First-principles data

HSE predicts that CaSn4Te5 in R-3m, no. 166 has a theoretical least direct gap of 0.57 eV. r²SCAN gives V2NH in R-3m, no. 166 an energy of formation of -0.86 eV/atom. r²SCAN gives DyNiZn in P-62m, no. 189 a volume of 17.4 Å³/atom. r²SCAN+DMFT at 600 K, paramagnetic gives BiRu2O6 in P-31m a paramagnet's gap by DMFT of 0.0 eV. As measured, In2O3 (Ia-3) has a band gap of 2.7 eV (300 K, indirect). HSE predicts that c-In2O3 has a theoretical band gap of 2.60 eV. r²SCAN gives Ti2Pd2Cu in Cmcm (no spin) a density of 8.27 g/cm³, a cohesive energy of 4.74 eV/atom and a states at Fermi level of 0.763 per eV per atom. HSE gives Sr3Ta2O8 in C2/m (no spin) a theoretical band gap of 5.62 eV. r²SCAN predicts that the (001) surface of ZrMn4Ni15 in P4/mmm has a surface energy of 2.20 J/m2. When LiBr (Fm-3m) is measured, the formation enthalpy is -83.9 kcal/mol (NaCl type, 298 K). r²SCAN gives rock-salt LiBr in Fm-3m an energy of formation of -1.74 eV/atom. r²SCAN gives the ScCr(BO3)2(10-14) surface in R-3, no. 148 an ionization energy of 6.23 eV. GGA-PBEsol predicts that the V3Cr2Ga(01-12) surface in P-3m1, no. 164 (nonmagnetic calculation) has a work function of 4.79 eV. r²SCAN gives the (131) surface of CoIr5 in Cmmm a surface energy of 2.43 J/m2.